First-principles data

At the r2SCAN+rVV10 with HSE06 band edges level, Ru(0001) on top of MgWO4(−111) (wolframite type) shows an Ec − EF at the interface of 0.99 eV.

According to r2SCAN with HSE06 band edges, the NbRh/H-terminated diamond(110) interface (remark: this method failed its lab check) has an Ec − EF at the interface of 4.85 eV and an EF − Ev at the interface of 0.44 eV.

According to r2SCAN with HSE06 band edges, the IrGa/In2AsP(001) interface (remark: this method failed its lab check) has an Ec − EF at the interface of -0.23 eV and an EF − Ev at the interface of 0.99 eV.

According to r2SCAN+rVV10 with HSE06 band edges, Cu3Au(111) on top of Sr-terminated SrHfO3(010) (orthorhombic perovskite type) has an Ec − EF at the interface of 2.65 eV.

At the r2SCAN+rVV10 with HSE06 band edges level, Pm-3m TmIn3(100) deposited on P212121 ZnO2H2(101) (remark: this method failed a lab check: a barrier's change between two metals on one substrate; 4f levels left out) shows an Ec − EF at the interface of 0.56 eV and an EF − Ev at the interface of 4.37 eV.

According to HSE06, Sn substituting for Si at the NiSi(010)/Si(001) interface (1.69×10¹⁴/cm²) (remark: an idealized interface; the same calculation in r2SCAN failed its lab check) has an n-type SBH of 0.64 eV and a hole Schottky barrier height of 0.51 eV.

At the r2SCAN+rVV10 with HSE06 band edges level, Pm-3n Cr3Si(100) deposited on I4/mmm Ba2ZrS4(001) (remark: this method failed a lab check: a barrier's change between two metals on one substrate) shows an Ec − EF at the interface of -1.06 eV and an EF − Ev at the interface of 2.42 eV.

According to r2SCAN with HSE06 band edges, the Co2Si/AlGaSb2(110) interface (remark: this method failed a lab check: a barrier's change between two contacts on one III–V crystal; this method failed a lab check: a barrier's change between two nitrides or other such compounds on Si or Ge) has an Ec − EF at the interface of 0.22 eV and an EF − Ev at the interface of 0.63 eV.